Benchmark for LaH3O3 (P63/m)

Density. Calculations give 4.776 g/cm³ with DFT (LDA). In the lab it is 4.45 g/cm³ (hexagonal).